{"formula": "LaNiBi(1 1 0)", "sg": "F-43m", "case": "film thickness 9.4 Å", "xc": "HSEsol", "remark": "doubtful: it includes the strain energy of another functional's geometry", "surface energy σ [J/m^2]": 1.03}
{"formula": "RuIr2Co", "sg": "I-4m2", "xc": "PBEsol", "bulk modulus [GPa]": 351}